Calculated properties

According to r²SCAN, MgCdZn2O4 (C2) (atomic ordering with C2 symmetry) has an electron effective mass of 0.24 electron masses.